BaLaCu4 (P6/mmm), interstitial H / r2SCAN / binding energy of an extra hydrogen atom to the host lattice: 0.42 eV / V(host + one H atom) − V(host): 3.4 Å3 / change in the cell's net magnetic moment due to a single hydrogen interstitial: 0.00 μ_B
Cu₄LaY₂ (Immm), H interstitial (Hᵢ) / r2SCAN / binding energy of an extra hydrogen atom to the host lattice: 0.90 eV / V(host + one H atom) − V(host): 0.2 Å3 / change in the cell's net magnetic moment due to a single hydrogen interstitial: 0.00 μ_B